Calculated properties

| compound | system | method | Ti Hirshfeld charge [e] | Hirshfeld charge on the tert-butyl group [e] | Hirshfeld charge on each methoxy ligand [e] |
|---|---|---|---|---|---|
| gaseous Ti(tBu)(OMe)3 | name: (tert-butyl)trimethoxotitanium | ωB97X-D3(BJ) | 0.58 | -0.09 | -0.16 |